First-principles data

formula	symmetry	system	functional	remark	result	observed
KCO2H	Cmcm	+2% (100) biaxial strain	optPBE-vdW	-	directionally averaged hole effective mass (harmonic mean) 2.719 m_e; ΔE vs. the undeformed cell 0.732 meV atom⁻¹; average in-plane stress (σxx + σyy)/2 (tensile > 0) 0.642 GPa	-
BaRh3Sn2	P6/mmm	-3% (11-20) biaxial strain	r2SCAN	doubtful	density of states within about 0.2 eV of the Fermi energy 0.287 states/eV per atom; ΔE vs. the undeformed cell 29.89 meV atom⁻¹	-
cubic CaSiO3 perovskite	-	at 9 GPa	GLLB-SC	doubtful	directionally averaged hole effective mass (harmonic mean) 1.036 m_e	-
In2Al4P3Sb3	P3m1	-2% (0001) biaxial strain	PBEsol	-	mean atomic volume 25.4 Å^3/atom	-
Ba2Pb2As2O	I4/mmm	-	MS-PBEl	doubtful: it includes the strain energy of another functional's geometry	ΔHf -0.91 eV per atom	-
BiMoN3	Ama2	+2% uniaxial strain along [100]	PBEsol	-	mean atomic volume 15.4 Å^3/atom	-
Cr4AlN3	P63/mmc	cell parameters taken from Ti4AlN3	r2SCAN	-	calculated bandgap 0.00 eV	-
Hg3Sn3Se4Te2	C2/m	cell parameters taken from Pb3Sn3Se4Te2	HSE06	-	calculated bandgap 0.00 eV	-
FeV2InN	P4/mmm	-	PET-OMat-S (machine-learned potential)	-	lowest optical-branch frequency at the BZ center (negative for an imaginary mode) 142.2 cm⁻¹	-
TiPtGe	P-43m	-	PBEsol	-	calculated bandgap 0.00 eV	-
TbPtC2	Amm2	-	PBEsol+U	-	total magnetic moment per atom 1.54 μB per atom	-
chalcopyrite AgGaS2	I-42d	-	HSE06	-	calculated bandgap 2.27 eV	band gap = 2.75 eV (chalcopyrite)